DFT results

When the (100) face of cubic rhodium platinum phosphide (RhPtP) (F4̄3m, cubic) is calculated with DFT (r2SCAN), the work function is 5.22 eV. When monoclinic magnesium vanadium oxide (Mg₁₅V₂O₁₈) (C2/m, monoclinic) is calculated with r2SCAN+U, the largest atomic moment is 1.51 μB, the magnetisation is 0.00 T and the lead of parallel spins over the best other order is -48 meV per magnetic atom. When trigonal KGe₂TaO₇ (P3̄1c, trigonal) is calculated with DFT (r2SCAN), the volume is 16.0 Å³ per atom. We ran a fit to the RPA's screening (on r2SCAN's bands) on tetragonal BaSrCaH₄Cl₂ (I4mm, tetragonal) and found that its inverse range of the screening is 1.26 Å⁻¹. We ran DFT (PBEsol) on hexagonal calcium yttrium germanide (Ca₂Y₃Ge₃) (P6₃/mcm, hexagonal) and found that its bulk modulus is 61 GPa. When trigonal titanium hydride (Ti₃H) (P3̄m1, trigonal) is calculated with DFT (r2SCAN), the volume is 13.4 Å³ per atom. When triclinic Li₁₆Zn₈Al₁₆Se₃₇S₂ (P1, triclinic) is calculated with DFT (r2SCAN), the density is 3.70 g/cm³, the energy above competing phases is 38 meV/atom and the cohesive energy is 3.60 eV/atom. We ran r2SCAN+rVV10 on tetragonal Cu₂AuSbSe₄ (I4̄2m, tetragonal) and found that its formation energy is -0.12 eV per atom. When the (101) surface of Rb2TeCl4 (I4/mmm) is calculated with r2SCAN+rVV10, the surface energy is 0.15 J/m². When the monoclinic La₂NSeF (111̄) surface (P2₁/m, monoclinic) is calculated with DFT (r2SCAN), the surface energy is 0.53 J/m². We ran DFT (r2SCAN) on tetragonal BaCa(O₂)₂ (P4/mbm, tetragonal) and found that its net magnetic moment is 0.00 μB per atom. When rhombohedral LaAc₃O₃(O₂)₃ (R3c, rhombohedral) is calculated with hybrid DFT (HSE06), the computed least direct gap is 4.11 eV, the computed band gap with spin-orbit coupling is 4.07 eV, the density is 8.03 g/cm³ and the energy above competing phases is 295 meV/atom. We ran DFT (r2SCAN) on K4LiFeSi2O8 (Pca21) and found that its shear modulus is 31 GPa and its Young's modulus is 79 GPa. When the triclinic Cu₂CdSiS₄ (001) surface (P1̄, triclinic) is calculated with r2SCAN+rVV10, the surface energy is 0.16 J/m². We ran DFT (r2SCAN) on orthorhombic magnesium zinc beryllium sulfide (MgZn₂Be₃S₆) (Pna2₁, orthorhombic) and found that its electrons' distance to the next band at their edge is 0.28 eV, its holes' least distance to the next band, among the states near their edge is 0.00 eV, its hole mass in the lightest direction is 0.87 mₑ, its hole mass in the heaviest direction is 1.63 mₑ, its distance from the holes' edge to the other spin's is 0.00 eV and its holes' distance to the next band at their edge is 0.03 eV. We ran r2SCAN+U on monoclinic lithium copper oxide (LiCuO₂) (P2₁/c, monoclinic) and found that its bulk modulus is 85 GPa. We ran DFT (r2SCAN) on Fe3Co4Zn (I41/amd) and found that its density is 8.56 g/cm³, its energy above competing phases is 27 meV/atom, its cohesive energy is 4.45 eV/atom and its states at Fermi level is 0.47 per eV per atom. We ran r2SCAN+rVV10 on hexagonal lead molybdenum sulfide (PbMo₃S₆) (P6̄m2, hexagonal) and found that its formation energy is -0.84 eV per atom. We ran DFT (r2SCAN) on Ba2Mg2Zn2B3As4N3 (P-1) and found that its volume is 19.6 Å³ per atom. We ran r2SCAN+rVV10 on trigonal Nb₂SiS₆ (P3̄m1, trigonal) and found that its density is 3.92 g/cm³, its energy above competing phases is 35 meV/atom and its cohesive energy is 5.12 eV/atom. We ran PBEsol, at the ground state's structure on cubic cesium sodium gadolinium hydride (Cs₂NaGdH₆) (Fm3̄m, cubic) and found that its estimated depth of Ce³⁺'s 5d level below the conduction band is 0.79 eV. We ran DFT (r2SCAN) on Cu3Sb2Te3 (Pmmn) and found that its volume is 27.4 Å³ per atom. When NaSn6Ge24WTe32 (R3m) is calculated with r2SCAN+rVV10 (remark: the magnetic order is undecided), the net magnetic moment is 0.05 μB per atom. When triclinic barium strontium carbide (Ba₃SrC₆) (P1̄, triclinic) is calculated with r2SCAN+rVV10, the formation energy is -0.15 eV per atom. When trigonal intermetallic Co₂Ir (P3̄m1, trigonal) is calculated with DFT (r2SCAN), the bulk modulus is 238 GPa. When hexagonal SrSi₄O₉ (P6̄c2, hexagonal) is calculated with hybrid DFT (HSE06), the computed least direct gap is 6.58 eV. When the tetragonal NaBi₂OS₂Cl (001) surface (P4/nmm, tetragonal) is calculated with r2SCAN+rVV10, the surface energy is 0.26 J/m². We ran r2SCANh on trigonal Ag₁₂Ir₁₁SbS₂₄ (P3̄m1, trigonal) and found that its net magnetic moment is 0.00 μB per atom. We ran DFT (r2SCAN) on tetragonal CaY₂V₂Si₃O₁₂ (I4₁/acd, tetragonal) and found that its bulk modulus is 164 GPa. When the (151) surface of RbTe3 (Cmcm) is calculated with r2SCAN+rVV10, the surface energy is 0.22 J/m². When tetragonal BaSrInTaO₆ (I4̄, tetragonal) is calculated with DFT (r2SCAN), the net magnetic moment is 0.00 μB per atom. We ran hybrid DFT (HSE06) on hexagonal BeAl₂Si₂C₄ (P6₃/mmc, hexagonal) and found that its volume is 10.1 Å³ per atom.